formula, space group, method, mean separation ⟨d⟩ between thallium and its 4 closest neighbors [Å]
TlSrClBr₂, "P2₁/m, No. 11", r2SCAN, 3.229